Task: estimate the ωB97M-V//ωB97X-D3(BJ) result for RuCl2Br⁻ formation by electron attachment to gas-phase RuCl2Br2 with loss of a neutral bromine atom (remark: not checked against measurements).
Answer: thermochemical threshold energy at 0 K -2.05 eV

Q: What does LAK on r2SCAN geometries give for an In atom (bonded to 5 O; 3.85 Å from the defect) at interstitial H (charge +1; as a hydroxyl; nearest metals Ga at 2.4 Å, Zn at 2.5 Å, In at 2.9 Å, Zn at 2.9 Å and Zn at 3.0 Å) in low-density amorphous structure of InGaZnO4 at 5.24 grams per cubic centimetre (remark: such values missed their lab check, which had only other elements; a learned potential made the glass; includes a lasting rearrangement of the glass)?
A: The quadrupole coupling C_Q of ¹¹⁵In is 194 MHz.

Q: What does r2SCAN + SOC give for PbTaSe2 (P-6m2) (r2SCAN structure) (remark: the lattice has imaginary phonons at 295 K in one or more functionals)?
A: The product ρλ of resistivity and mean free path (constant mean free path, along a) is 16.1 ×10⁻¹⁶ Ω m², the product ρλ of resistivity and mean free path (constant mean free path, along c) is 50.4 ×10⁻¹⁶ Ω m² and the product ρλ of resistivity and mean free path (constant mean free path, from the conductivity's mean over directions) is 20.9 ×10⁻¹⁶ Ω m².

Q: What does PBE0-D3(BJ)//ωB97X-D3(BJ) give for the gas-phase dissociative ionization e⁻ + Ru(cod)(CO)3 → Ru(cod)(CO)2⁺ + CO + 2 e⁻ (cod: 1,5-cyclooctadiene) (remark: not checked against measurements)?
A: The thermochemical threshold energy at 0 K is 7.87 eV.

Task: estimate the optB88-vdW//r2SCAN+rVV10 result for the reaction Ru(tmm)(CO)3 → Ru(tmm)(CO)2* + CO (Ru(tmm)(CO)3 = tricarbonyl(trimethylenemethane)ruthenium) at a full inhibitor layer of aniline (bound by aniline + OH* → C6H6N* + H2O; 4.2 per nm²) on Cu2O(100) with 5.6 bridging OH per nm² (a model of copper's native oxide) (1.43 nm² cell) (remark: not checked against measurements; from a constrained structure, not a true saddle).
Answer: transition-state energy (relative to the separated reactants) 3.58 eV, activation barrier (from the adsorbed state) 4.23 eV and shift of the transition-state energy by the inhibitor (inhibited less uninhibited surface, each at its best site) 2.92 eV

Q: What does r2SCAN+rVV10//rev-vdW-DF2 give for B1 ScN (remark: not checked against measurements; counts from a magnetic state of an element, which rev-vdW-DF2 finds nonmagnetic)?
A: The energy of formation is -2.3 eV/atom.
Experimentally, it has a formation enthalpy of -313.8 kJ/mol, or -1.626 eV/atom (cubic, 298 K).

Q: What does ωB97M-V//r2SCAN+rVV10 give for the reaction AlCl3(g) → AlCl2* + Cl* (dissociative adsorption; AlCl2 goes to the N rest atom and Cl to the Ga adatom) at an adatom and the nearest rest atom (bare Ga and bare N) on clean GaN(000-1)-2×2 with Ga adatoms (1.05 nm² cell) (remark: r2SCAN+rVV10 missed its lab check on barriers)?
A: The activation barrier (from the adsorbed state) is 0.57 eV, the transition-state energy (relative to the separated reactants) is -4.32 eV and the reverse barrier is 1.18 eV.

Q: What does rev-vdW-DF2//r2SCAN+rVV10 give for the reaction Si3H8(g) + H* → Si2H5* + SiH4(g) (exchange with a surface group; the molecule's Si atom gives one of its own H atoms to the leaving group, and takes the surface's) at a surface Ge atom on H-terminated Ge(110) (1.36 nm² slab cell) (remark: not checked against measurements)?
A: The activation barrier (from the adsorbed state) is 1.61 eV, the transition-state energy (relative to the separated reactants) is 1.27 eV, the reverse barrier (from the adsorbed products) is 1.90 eV and the overall barrier (largest rise from any state to a later one, desorption included) is 1.61 eV.